First-principles data

tetragonal molybdenum monoboride was studied in r²SCAN + Boltzmann transport (remark: this method missed its lab check), where its phonon-limited electrical resistivity along a at 373 K equals 16.2 μΩ cm, its ρ_c(373 K), phonon-limited equals 22.1 μΩ cm and its phonon-limited electrical resistivity at 373 K, averaged over directions equals 17.8 μΩ cm.
the Ca-Pt-Cd compound Ca₂Pt₂Cd (space group Immm) was studied in r²SCAN + Boltzmann transport (remark: this method missed its lab check), where its phonon-limited electrical resistivity along a at 373 K equals 11.2 μΩ cm, its electrical resistivity due to phonon scattering at 373 K, current along b equals 13.3 μΩ cm, its ρ_c(373 K), phonon-limited equals 17.9 μΩ cm and its phonon-limited electrical resistivity at 373 K, averaged over directions equals 13.6 μΩ cm.